With transition-state theory on r²SCAN+rVV10, we obtain for RuO4 adsorbed on a full inhibitor layer of (dimethylamino)dimethyl(octyl)silane (bound by SiMe2(nOct)(NMe2) → SiC12H28N* + ½ H2; 1.9 per nm²), less one molecule per cell, on clean ruthenium (0001) surface (cell footprint 1.57 nm², gas pressure set to 10 Pa) (remark: not checked against measurements; the reference layer relaxed to a lower form; with estimated vibrations) a lg θ$_{eq}$ for molecular adsorption at 250 °C, with no reactions considered of 0.0.